Calculated properties

indium fluoride in Pm-3m, #221, -3% biaxial (110) strain at constant perpendicular cell length; LDA; energy relative to the unstrained cell 24.00 meV/atom; mean in-plane stress, positive in tension -7.926 GPa